Calculated properties

In3Ga3SeTe5 (Cm), sheet, 2 layers by r2SCAN+D4 → cleaving energy 0.23 J m-2
ordered Sn0.5Ge0.5 (Cm) by r2SCAN → unit-cell parameter a 14.35 Å, length of lattice vector b 4.322 Å, unit-cell parameter c 6.141 Å
(001)-oriented Fe3Si4 surface (C2/m), film 13.3 angstroms in thickness by HSE06 (remark: doubtful) → work function 4.26 eV
TaAs2 (C2/m), neutral arsenic-site vacancy (V_As) (6-fold site), 36 atoms per supercell by r2SCAN → average nearest-neighbor outward relaxation at the defect site -0.031 Å, greatest distance moved by any host atom 0.165 Å
(001)-oriented ZrIr4Sn6 surface (I-42m), film 14.4 angstroms in thickness by LDA → DOS within ~0.2 eV of EF 0.500 states/eV per atom
Sr2ScO3F (P4/nmm), neutral fluorine-site vacancy (V_F), 28 atoms per supercell by r2SCAN → net spin magnetisation per cell 1 Bohr magnetons, largest on-site spin moment 0.034 Bohr magnetons
Hf4Ru7Ge6 (Im-3m) by LDA → DOS within ~0.4 eV of EF 0.581 states/eV per atom
PbCd2Hg2Se5 (P1) by HSE06 → calculated largest Eg near the Fermi energy 1.449 eV, calculated ε(lowest unoccupied) − ε(highest occupied) 1.449 eV
Zr6RuTe2 (P-62m) by HSE06 → calculated energy gap 0.00 eV
ordered In0.25Ga0.25Al0.5N (Pm), neutral nitrogen-site vacancy (V_N) (site 1 of 8), 32 atoms per supercell by r2SCAN → average nearest-neighbor outward relaxation at the defect site -0.001 Å, greatest distance moved by any host atom 0.272 Å
VW5N6 (P-6m2), neutral tungsten-site vacancy (v_W) (site 3 of 3), 48 atoms per supercell, pure elements as reference by optB88-vdW (remark: doubtful: it includes the strain energy of another functional's geometry) → defect formation energy -1.09 eV
(10-10)-oriented Ti2TaZn6 surface (P6/mmm), film 6.3 angstroms in thickness by HSEsol → work function 4.77 eV
Pd6MnCoPt2Ni14 (Fmm2) by r2SCAN → DOS within ~0.4 eV of EF 1.033 states/eV per atom, spin polarisation in the vicinity of the Fermi level -70.26 %, largest on-site spin moment 3.921 Bohr magnetons, energy of mixing ΔE_mix (reference states: Pd3CoPtNi7 and Pd3MnPtNi7, both in space group Pmm2) -0.206 meV per atom
ordered In0.5Al0.25Ga0.25Ag3 (I4/mmm) by rVV10 → DOS within ~0.4 eV of EF 0.322 states/eV per atom, energy of mixing ΔE_mix (reference states: InAg6Al and InAg6Ga, both in space group P4/mmm) 0.017 meV per atom
Mg5La2Sc (I4/mmm) by MACE-MPA-0 (machine-learned potential) (remark: without LO-TO splitting) → ω_max(Γ) 226 cm⁻¹
ZrSSe (P2/m), two-dimensional structure, 2L by rVV10 → E_vac − E_VBM 5.98 eV